Simulation summary

Task: estimate the r2SCAN+rVV10 result for individual Nb atom on a free-standing 1H-WSe2 membrane with a single-atom W vacancy (in the ground-state configuration) (remark: the spin state depends on the k-mesh).
Answer: atomic moment of niobium by Hirshfeld analysis 0.07 Bohr magnetons and N↑ − N↓ 1 Bohr magnetons